Crystal, Space group, Case, Functional, Remark, Number of unpaired electrons (q = +2), Number of unpaired electrons (q = +1), Number of unpaired electrons (q = -1), "Ru site-projected magnetic moment inside the PAW augmentation sphere, defect charge +1 [μB]", "Ru site-projected magnetic moment inside the PAW augmentation sphere, defect charge -1 [μB]"
cubic Zn4SeS3, P-43m, "Ru dopant on a Zn site (RuZn), chemically ordered alloy", r²SCAN, the spin is unsure, 0.0, 1, 3, 0.68, 2.23